First-principles data

According to PBEsol+DMFT, gallium on the iron site (Ga_{Fe}) in Al₂Fe₂Ir₂MnTi [P4̄m2] (1 in 8) has a max. long-lived d moment (PM state) of 3.144 Bohr magnetons and a largest instantaneous d-shell magnetic moment of 3.390 Bohr magnetons.
According to PBEsol+DMFT, Al₂PtRh [Cmmm] has a max. long-lived d moment (PM state) of 0.052 Bohr magnetons and a largest instantaneous d-shell magnetic moment of 1.114 Bohr magnetons.
According to PBEsol+DMFT, Co₃PtZn₅ [Imm2] has a max. long-lived d moment (PM state) of 0.678 Bohr magnetons, a largest instantaneous d-shell magnetic moment of 1.459 Bohr magnetons and a mass enhancement m*/m of 2.260.
At the PBEsol+DMFT level, iron on the vanadium site (Fe_{V}) in N₄NbTa₂V [P6̄m2] (1 in 4) shows a max. long-lived d moment (PM state) of 3.824 Bohr magnetons and a largest instantaneous d-shell magnetic moment of 3.962 Bohr magnetons.
According to PBEsol+DMFT, Mn substituting for Ni (site 4 of 4) in Pd3Ni4 [R3m] (25% Mn) has a max. long-lived d moment (PM state) of 3.686 Bohr magnetons and a largest instantaneous d-shell magnetic moment of 3.827 Bohr magnetons.
At the PBEsol+DMFT level, copper on the tellurium site (Cu_{Te}) (6-fold site) in O₉Te₄ [R3̄] (1 in 8) shows a max. long-lived d moment (PM state) of 0.000 Bohr magnetons and a largest instantaneous d-shell magnetic moment of 0.869 Bohr magnetons.
According to PBEsol+DMFT, molybdenum on the copper site (Mo_{Cu}) in chalcopyrite CuGaSe₂ (1 in 8) has a max. long-lived d moment (PM state) of 0.936 Bohr magnetons and a largest instantaneous d-shell magnetic moment of 1.796 Bohr magnetons.
According to PBEsol+DMFT, a neutral vacancy on the platinum sublattice (V_{Pt}) (6-fold site) in MnO₆Pt₃ [Cmmm] (30-atom cell) (remark: not the ground state) has a max. long-lived d moment (PM state) of 4.741 Bohr magnetons and a largest instantaneous d-shell magnetic moment of 4.769 Bohr magnetons.
According to PBEsol+DMFT, cesium on the rubidium site (Cs_{Rb}) in Br₅NiRb₂ [I4mm] (1 in 8) has a max. long-lived d moment (PM state) of 1.086 Bohr magnetons and a largest instantaneous d-shell magnetic moment of 1.433 Bohr magnetons.
According to PBEsol+DMFT, the (110) face of CrZn₄ [I4/m] (8.4 Å film) has a max. long-lived d moment (PM state) of 3.617 Bohr magnetons and a largest instantaneous d-shell magnetic moment of 3.789 Bohr magnetons.
According to PBEsol+DMFT, Ge₂LaMnPd [I4̄m2] has a max. long-lived d moment (PM state) of 3.328 Bohr magnetons and a largest instantaneous d-shell magnetic moment of 3.521 Bohr magnetons.
According to PBEsol+DMFT, FeNb₂O₆ [C2/m] has a max. long-lived d moment (PM state) of 3.864 Bohr magnetons and a largest instantaneous d-shell magnetic moment of 3.885 Bohr magnetons.
According to PBEsol+DMFT, chromium on the vanadium site (Cr_{V}) in As₂Si₂TaV [P4mm] (1 in 4) has a max. long-lived d moment (PM state) of 0.756 Bohr magnetons and a largest instantaneous d-shell magnetic moment of 2.031 Bohr magnetons.
According to PBEsol+DMFT, Mg substituting for Fe in Sr2FeO3F [I4mm] (1 in 4) has a max. long-lived d moment (PM state) of 4.504 Bohr magnetons and a largest instantaneous d-shell magnetic moment of 4.559 Bohr magnetons.
At the PBEsol+DMFT level, a neutral hydrogen interstitial defect (Hᵢ) in MnPRb [P4/nmm] (24-atom cell) shows a max. long-lived d moment (PM state) of 1.849 Bohr magnetons and a largest instantaneous d-shell magnetic moment of 2.562 Bohr magnetons.
According to PBEsol+DMFT, Zr3Ti3CoS2 [P-62m] has a max. long-lived d moment (PM state) of 0.150 Bohr magnetons, a largest instantaneous d-shell magnetic moment of 1.617 Bohr magnetons and a mass enhancement m*/m of 1.138.
At the PBEsol+DMFT level, the (001) face of Al₂LuNi [Cmcm] (6.8 Å film) shows a max. long-lived d moment (PM state) of 0.038 Bohr magnetons, a largest instantaneous d-shell magnetic moment of 0.992 Bohr magnetons and a mass enhancement m*/m of 1.054.
At the PBEsol+DMFT level, copper on the tantalum site (Cu_{Ta}) in fergusonite GdO₄Ta [C2/c] (1 in 4) shows a max. long-lived d moment (PM state) of 0.013 Bohr magnetons and a largest instantaneous d-shell magnetic moment of 0.864 Bohr magnetons.
At the PBEsol+DMFT level, a (001)-oriented film of CrW (about 12 Å thick, with Ta for the outermost W) shows a max. long-lived d moment (PM state) of 0.202 Bohr magnetons, a largest instantaneous d-shell magnetic moment of 1.925 Bohr magnetons and a mass enhancement m*/m of 1.122.
According to PBEsol+DMFT, the (001) face of C₃FeLa₃ [Cmcm] (5.4 Å film) has a max. long-lived d moment (PM state) of 0.452 Bohr magnetons, a largest instantaneous d-shell magnetic moment of 1.771 Bohr magnetons and a mass enhancement m*/m of 1.192.
At the PBEsol+DMFT level, the (100) face of Cu₂MnZn₆ [C2/m] (10.5 Å film) (remark: not the ground state) shows a max. long-lived d moment (PM state) of 3.031 Bohr magnetons and a largest instantaneous d-shell magnetic moment of 3.232 Bohr magnetons.
At the PBEsol+DMFT level, a substitutional iridium atom (Ir_{Ni}) in hcp Ni (6.25% Ir) shows a max. long-lived d moment (PM state) of 0.359 Bohr magnetons and a largest instantaneous d-shell magnetic moment of 1.047 Bohr magnetons.
According to PBEsol+DMFT, a neutral vacancy on the gold sublattice (V_{Au}) in AuFeGa₂Rh₄ [P4/mmm] (32-atom cell) has a max. long-lived d moment (PM state) of 2.869 Bohr magnetons and a largest instantaneous d-shell magnetic moment of 3.032 Bohr magnetons.
According to PBEsol+DMFT, a neutral vacancy on the cobalt sublattice (V_{Co}) (site 1 of 2) in B₃CoFeNi [Pm] (48-atom cell) has a max. long-lived d moment (PM state) of 0.552 Bohr magnetons and a largest instantaneous d-shell magnetic moment of 1.776 Bohr magnetons.